Computed values

crystal; space group; theory; ΔE_f [eV atom⁻¹]
Li6Be3SiGe2; Imm2; r2SCAN; -0.2
Ni2Pt2Ag5; Immm; PBEsol; 0.1
La4YGa5; P4/mmm; r2SCAN+SOC; -0.6
Ca4Nb4SnGe3; Amm2; PBEsol; -0.4